| compound | space group | system | method | result | measured |
|---|---|---|---|---|---|
| HgS (mercury sulfide) | P63mc, hexagonal | -2% [11-20] uniaxial strain | DFT-PBEsol | lattice constant a 4.173 Å; c-axis lattice parameter 34.13 Å; crystal density 7.624 g/cm³; mean nearest-neighbour (NN) spacing 2.540 Å; minimum first-shell distance around Hg 2.538 Å; longest Hg–X distance (X = first-shell neighbor) 2.549 Å | unstrained HgS (phase not stated): density 8.1 g/cm³ |
| ordered Ba0.5Sr0.5RuO3 | P4/mmm, tetragonal | (001)-plane biaxial strain: -4.5% | DFT-PBE | lattice constant a 3.830 Å; c-axis lattice parameter 8.468 Å; crystal density 6.992 g/cm³; mean nearest-neighbour (NN) spacing 2.114 Å; minimum first-shell distance around Sr 2.708 Å; longest Sr–X distance (X = first-shell neighbor) 2.804 Å | - |